Computed values

compound & system & method & remark & result \\
\hline
near-interface H interstitial at SiO2 on GaN(1-100) & host a-SiO2, depth from interface 2: 2.9 Å, bonded neighbors: 1 O at q = +1, 2 Ga at q = -1 & r2SCAN & one site in one model; a metastable level in HSE06; its depth differs with its charge; the same calculation in HSE06 missed its lab check & thermodynamic charge transition level ε(0/-1) referenced to the GaN valence band maximum 1.70 eV \\
a Ga vacancy near the interface of pseudomorphic Al0.5Ga0.5N on GaN(0001) & 4.1 Å into the Al0.5Ga0.5N from interface 1, the Ga face, (0001), of GaN against Al0.5Ga0.5N, at a site bonded to 4 N & r2SCAN & one site in one model; one charge is only metastable; a broken-symmetry spin state; the same calculation in HSE06 missed its lab check & thermodynamic charge transition level ε(+1/0) referenced to the GaN valence band maximum -0.02 eV \\
C on Ga's site near the interface of Al2O3 on GaN(0001) & 3.3 Å into the GaN from interface 1, the Ga face, (0001), of GaN against Al2O3 & TASK & one site in one model; a metastable level in HSE06; the same calculation in HSE06 missed its lab check & thermodynamic charge transition level ε(+1/0) referenced to the GaN valence band maximum 2.69 eV; thermodynamic charge transition level ε(0/-1) referenced to the GaN valence band maximum 3.02 eV \\
Si dangling bond with three N back-bonds plus an added H atom near the interface between Si3N4 and GaN(1-100) & 4.5 Å into the a-Si3N4 from interface 1 & HSE06 & one site in one model; the glass itself may hold the carrier; a lower structure may be missing; this method missed its lab check & thermodynamic charge transition level ε(+1/0) referenced to the GaN valence band maximum 0.93 eV \\
near-interface H interstitial at HfO2 on GaN(0001) & depth 1.0 Å in amorphous HfO2 from interface 1 (Ga-polar (0001) GaN/a-HfO2), q = +1: bonded to 1 O, q = -1: bonded to 2 Hf & TASK & one site in one model; a metastable level in HSE06; the H stays a proton, with its electrons on the stack's own atoms; not converged with the cell's size; the same calculation in HSE06 missed its lab check & thermodynamic charge transition level ε(0/-1) referenced to the GaN valence band maximum 0.86 eV \\